Calculated properties

Within a collision-limit estimate on PBE0-D3(BJ), the gas-phase reaction [In(CF3)3]2 → 2 In(CF3)3 (remark: not checked against measurements; at the collision or kT/h limit) is found to have a log10 of an upper bound on the high-pressure rate constant in s⁻¹ (300 °C) of 13.1.

the gas-phase reaction [IrCl(PF3)2]2 → 2 IrCl(PF3)2 was studied in a collision-limit estimate on PBE0-D3(BJ) (remark: not checked against measurements), where its log10 of an upper bound on the high-pressure rate constant in s⁻¹ (200 °C) equals -4.7, its log10 of an upper bound on the high-pressure rate constant in s⁻¹ (300 °C) equals -0.5 and its log10 of an upper bound on the high-pressure rate constant in s⁻¹ (400 °C) equals 2.5.

Within a collision-limit estimate on PBE0-D3(BJ), the gas-phase reaction Ru(Me-amd)3 → Ru(Me-amd)2 + Me-amd (Me-amd: N,N'-dimethylacetamidinato) (remark: not checked against measurements) is found to have a log10 of an upper bound on the high-pressure rate constant in s⁻¹ (200 °C) of -8.3, a log10 of an upper bound on the high-pressure rate constant in s⁻¹ (300 °C) of -3.1 and a log10 of an upper bound on the high-pressure rate constant in s⁻¹ (400 °C) of 0.6.

Within a collision-limit estimate on r2SCAN-D4//PBE0-D3(BJ), the gas-phase reaction LaCp2(NiPr2) → LaCp2 + NiPr2 (remark: not checked against measurements) is found to have a log10 of an upper bound on the high-pressure rate constant in s⁻¹ (200 °C) of -14.8, a log10 of an upper bound on the high-pressure rate constant in s⁻¹ (300 °C) of -8.5 and a log10 of an upper bound on the high-pressure rate constant in s⁻¹ (400 °C) of -4.1.

Within a collision-limit estimate on PBE0-D3(BJ), the gas-phase reaction Co(triaz)3 → Co(triaz)2 + triaz (triaz: 1,3-diisopropyltriazenido) (remark: not checked against measurements; the functionals disagree widely; a ground state's spin is unsure) is found to have a log10 of an upper bound on the high-pressure rate constant in s⁻¹ (200 °C) of 6.7, a log10 of an upper bound on the high-pressure rate constant in s⁻¹ (300 °C) of 9.9 and a log10 of an upper bound on the high-pressure rate constant in s⁻¹ (400 °C) of 12.1.

the gas-phase reaction NiCl2(NCMe) → NiCl2 + MeCN (NCMe: acetonitrile) was studied in a collision-limit estimate on PBE0-D3(BJ) (remark: not checked against measurements), where its log10 of an upper bound on the high-pressure rate constant in s⁻¹ (200 °C) equals 6.0, its log10 of an upper bound on the high-pressure rate constant in s⁻¹ (300 °C) equals 7.7 and its log10 of an upper bound on the high-pressure rate constant in s⁻¹ (400 °C) equals 8.9.

the gas-phase reaction Y(OMe)3 → Y(OMe)2 + OMe was studied in a collision-limit estimate on ωB97M-V//PBE0-D3(BJ) (remark: not checked against measurements), where its log10 of an upper bound on the high-pressure rate constant in s⁻¹ (200 °C) equals -32.6, its log10 of an upper bound on the high-pressure rate constant in s⁻¹ (300 °C) equals -23.6 and its log10 of an upper bound on the high-pressure rate constant in s⁻¹ (400 °C) equals -17.4.

Within a collision-limit estimate on PBE0-D3(BJ), the gas-phase reaction Zn(acac)2(NH3) → Zn(acac)2 + NH3 (acac: acetylacetonato) (remark: not checked against measurements; at the collision or kT/h limit) is found to have a log10 of an upper bound on the high-pressure rate constant in s⁻¹ (300 °C) of 13.1.

Within a collision-limit estimate on ωB97M-V//PBE0-D3(BJ), the gas-phase reaction Hf(OMe)3(OEt) → Hf(OMe)3 + OEt (remark: not checked against measurements) is found to have a log10 of an upper bound on the high-pressure rate constant in s⁻¹ (200 °C) of -33.4, a log10 of an upper bound on the high-pressure rate constant in s⁻¹ (300 °C) of -24.0 and a log10 of an upper bound on the high-pressure rate constant in s⁻¹ (400 °C) of -17.4.

Within a collision-limit estimate on CCSD(T)//PBE0-D3(BJ), the gas-phase reaction Fe(CO)4(CNMe) → Fe(CO)3(CNMe) + CO (CNMe: methyl isocyanide) (remark: not checked against measurements; a ground state's spin is unsure; a large T1 diagnostic) is found to have a log10 of an upper bound on the high-pressure rate constant in s⁻¹ (200 °C) of 0.0, a log10 of an upper bound on the high-pressure rate constant in s⁻¹ (300 °C) of 3.4 and a log10 of an upper bound on the high-pressure rate constant in s⁻¹ (400 °C) of 5.9.

the gas-phase reaction CaMe2 → CaMe + Me was studied in a collision-limit estimate on CCSD(T)//PBE0-D3(BJ) (remark: not checked against measurements), where its log10 of an upper bound on the high-pressure rate constant in s⁻¹ (200 °C) equals -7.3, its log10 of an upper bound on the high-pressure rate constant in s⁻¹ (300 °C) equals -3.2 and its log10 of an upper bound on the high-pressure rate constant in s⁻¹ (400 °C) equals -0.3.

Within a collision-limit estimate on ωB97M(2)//PBE0-D3(BJ), the gas-phase reaction [Y(SiH3)3]2 → 2 Y(SiH3)3 (remark: not checked against measurements) is found to have a log10 of an upper bound on the high-pressure rate constant in s⁻¹ (200 °C) of -17.7, a log10 of an upper bound on the high-pressure rate constant in s⁻¹ (300 °C) of -10.8 and a log10 of an upper bound on the high-pressure rate constant in s⁻¹ (400 °C) of -5.9.

the gas-phase reaction Lu(OMe)3 → Lu(OMe)2 + OMe was studied in a collision-limit estimate on CCSD(T)//PBE0-D3(BJ) (remark: not checked against measurements), where its log10 of an upper bound on the high-pressure rate constant in s⁻¹ (200 °C) equals -30.7, its log10 of an upper bound on the high-pressure rate constant in s⁻¹ (300 °C) equals -22.1 and its log10 of an upper bound on the high-pressure rate constant in s⁻¹ (400 °C) equals -16.0.

Within a collision-limit estimate on CCSD(T)//PBE0-D3(BJ), the gas-phase reaction Cu(dmp) → Cu + dmp (dmp: 3-dimethylaminopropyl) (remark: not checked against measurements; the program warned about an electronic state) is found to have a log10 of an upper bound on the high-pressure rate constant in s⁻¹ (200 °C) of -13.1, a log10 of an upper bound on the high-pressure rate constant in s⁻¹ (300 °C) of -7.8 and a log10 of an upper bound on the high-pressure rate constant in s⁻¹ (400 °C) of -4.1.

the gas-phase reaction ZrCl3(OSiH3) → ZrCl2(OSiH3) + Cl was studied in a collision-limit estimate on CCSD(T)//PBE0-D3(BJ) (remark: not checked against measurements), where its log10 of an upper bound on the high-pressure rate constant in s⁻¹ (200 °C) equals -35.3, its log10 of an upper bound on the high-pressure rate constant in s⁻¹ (300 °C) equals -26.1 and its log10 of an upper bound on the high-pressure rate constant in s⁻¹ (400 °C) equals -19.6.

Within a collision-limit estimate on CCSD(T)//PBE0-D3(BJ), the gas-phase reaction Mo(CO)5(NMe3) → Mo(CO)5 + NMe3 (remark: not checked against measurements) is found to have a log10 of an upper bound on the high-pressure rate constant in s⁻¹ (200 °C) of 2.9.